- gas-phase ion-pair formation e⁻ + MoCpH(CO)2 → MoH(CO)2⁺ + Cp⁻ + e⁻: r²SCAN-D4//ωB97X-D3(BJ) (remark: not checked against measurements; a ground state's spin is unsure) thermochemical threshold energy at 0 K 10.05 eV
- HfCl4 adsorbed on the clean m-WO3(001) surface, coverage 0.92 × 10¹⁴ cm⁻², molecular state: rev-vdW-DF2//r²SCAN+rVV10 (remark: not checked against measurements) adsorption energy (negative if bound) -1.20 eV
- OH-functionalized amorphous SiO2 at 4.1 OH/nm², etch step (*O)2Si(OH)2 + H3PO4(g) → (*O)Si(OH)2(OPO(OH)2) + *OH (H3PO4 breaking the Si-O back bond; once the site has reacted with 1 H2O), Si center with Si-O distances of 1.61, 1.63, 1.63 and 1.63 Å before reaction, 1.63 Å bond cleaved, 1.45 nm² simulation cell: r²SCAN+rVV10 (remark: not checked against measurements; one patch of a glass that a learned potential made; one site of one small amorphous model; the surface is metastable, as it has a lower form) adsorption energy before reaction (negative if bound) -1.51 eV, reaction energy (from the separated reactants to the product) -1.01 eV, reaction energy (from the separated reactants to the product, at the best site found) -1.17 eV
- BiCl2 + Cl⁻ channel of DEA to gaseous BiCl3: ωB97M-V//ωB97X-D3(BJ) (remark: not checked against measurements) thermochemical threshold energy at 0 K -0.54 eV